First-principles data

Formula & Symmetry & System & Method & Remark & Result & experimental value \\
\hline
ScAu2Si2 & I4/mmm & - & vdW-DF-C09 & - & density of states within about 0.2 eV of the Fermi level 0.272 states/eV per atom & - \\
Ge7Si & R3m & - & AM05 & - & calculated band gap 0.2 eV & - \\
fluorite-type CoSi2 & Fm-3m & +2% biaxial strain in the (001) plane & PBEsol & - & density of states within about 0.2 eV of the Fermi level 0.353 states/eV per atom; mean Fermi velocity 7.249 10⁵ m/s; Drude plasma energy (mean over directions) 6.332 eV; Drude plasma energy (in the basal plane) 6.437 eV; Drude plasma energy (along c) 6.116 eV; resistivity times mean free path, ρλ (mean over directions) 9.367 10⁻¹⁶ Ω m² & unstrained CoSi2 (Fm-3m): plasma energy 5.8 eV (optical) \\
Na3AuS2 & R-3c & - & PBEsol & - & formation energy -0.9 eV per atom & - \\
In5AlAs6 & P3m1 & -2.25% uniaxial strain along [1-100] & r²SCAN & - & energy relative to the unstrained cell 3.603 meV/atom; uniaxial stress, positive in tension -1.847 GPa & - \\
MgZn3Se4 & P-43m & - & HISS+SOC & - & volume 24 Å³ per atom & - \\
InGaTe2 & P4/mmm & 3 GPa & r²SCAN & doubtful & mean Fermi velocity 8.155 10⁵ m/s & - \\
KAg2SbSe3S & Cm & - & PBEsol & doubtful & static dielectric constant 14 & - \\